DFT results

r²SCAN+D4 gives monoclinic Bi2S3Sb2Te3 (space group P2/m) (remark: doubtful: the gap is so narrow that the bands may be inverted) a m_h* (harmonic average over directions) of 0.212 m0.
HSE06 gives monoclinic Lu2NbO8Ta (space group P2) a calculated max. energy gap near E_F of 5.313 eV and a calculated electronic gap between occupied and empty levels of 5.313 eV.
PBEsol gives the (100) surface plane of orthorhombic NbRh (space group Pmma) (film thickness 20.4 Å) an electron work function of 4.34 eV.
PBEsol predicts that the (100) surface plane of tetragonal Ag2MgSiTe4 (space group I-42m) (film thickness 12.6 Å) has an electron affinity χ of 4.73 eV.